RuNi7 intermetallic (Fm-3m), Pt dopant on a Ru site, site fraction 1/4 by DFT-PBEsol => substitution energy -0.92 eV
Pd3In intermetallic (Pmmn), Mg dopant on an In site, site fraction 1/8 by DFT-PBEsol => substitution energy 0.03 eV
Y6ScGaN8 (R-3m), S substituting for N (site 2 of 4), 1 in 24 by DFT (LDA) (remark: doubtful: it includes the strain energy of another functional's geometry) => substitution energy 0.31 eV
B2 TiRu, Rh dopant on a Ru site, site fraction 1/16 by DFT-PBEsol => substitution energy -0.10 eV
titanium niobium germanide (Ti3Nb2Ge3) (P63/mcm), Hf dopant on a Ti site, site fraction 1/12 by DFT-r2SCAN => substitution energy -0.19 eV
magnesium copper phosphide (Mg2Cu3P) (P63/mmc), C dopant on a P site, site fraction 1/6 by DFT-PBEsol => substitution energy 3.54 eV
Hf3Ir2CuAl3 intermetallic (P31m), Au dopant on an Ir site, site fraction 1/6 by DFT-HSE06 (remark: doubtful: it includes the strain energy of another functional's geometry) => substitution energy 1.35 eV
Mg2ZrFeRh4 intermetallic (P4/mmm), Sn dopant on a Mg site (site 1 of 2), site fraction 1/8 by DFT-PBEsol => substitution energy -0.21 eV
Cu2ZnSnS4 (I-42m), As substituting for Sn, 1 in 4 by DFT-PBEsol => substitution energy 1.43 eV
titanium platinum nickel silicide (Ti2PtNiSi2) (R3m), Ta dopant on a Ti site (10-fold site), site fraction 1/8 by DFT-PBEsol => substitution energy 1.29 eV
Ba2ZnNAs (P21/m), Cu dopant on a Zn site, site fraction 1/8 by SevenNet-0 (machine-learned potential) => substitution energy 0.54 eV
V4AuC2S (P-6m2), Ni dopant on a vanadium site (site 2 of 2), site fraction 1/16 by r²SCAN+rVV10 => substitution energy 1.75 eV
scandium hafnium telluride (ScHfTe4) (P2/m), Nb dopant on a Hf site, site fraction 1/4 by r²SCAN+SOC (remark: doubtful: it includes the strain energy of another functional's geometry) => substitution energy 1.36 eV
gallium aluminum arsenide (Ga3AlAs4) (P-4m2), S dopant on an As site (next to 2 Al and 2 Ga), site fraction 1/16 by DFT-HSE06 (remark: doubtful: it includes the strain energy of another functional's geometry) => substitution energy 0.73 eV
chalcopyrite ZnGeP2 (I-42d), Pt substituting for Ge, 1 in 8 by DFT-HSE06 (remark: doubtful: it includes the strain energy of another functional's geometry) => substitution energy 1.32 eV
Ge3Si (C2), Al dopant on a Si site (next to 3 Ge and 1 Si), site fraction 1/6 by rSCAN (remark: doubtful: it includes the strain energy of another functional's geometry) => substitution energy 0.46 eV